r2SCAN gives ordered FrNa0.5Li0.5Se (P-4m2) (+3% uniaxial strain parallel to [100]) a median energy of the optical transitions of 5.939 eV, an energy relative to the unstrained cell of 2.300 meV/atom and a uniaxial stress, positive in tension of 0.730 GPa. r2SCAN predicts that Ga7N3Sb2As2 (P1) has a median energy of the optical transitions of 3.754 eV.